rhombohedral BFO [R3c] (+1% uniaxial strain along [11-20]) was studied in DFT (PBE) (remark: not the ground state), where its mean transverse strain equals -0.344 %.
CsTiBr3 [P63/mmc] (+1% uniaxial strain along [1-100]) was studied in DFT (PBE), where its mean transverse strain equals -0.232 %.
aluminium oxide [R3m] (+1.2% uniaxial strain along [0001]) was studied in DFT (PBEsol), where its mean transverse strain equals -0.187 %.
Pb2ZrNbO6 [P4/mmm] (+1% uniaxial strain along [001]) was studied in DFT (PBEsol), where its mean transverse strain equals -0.234 %.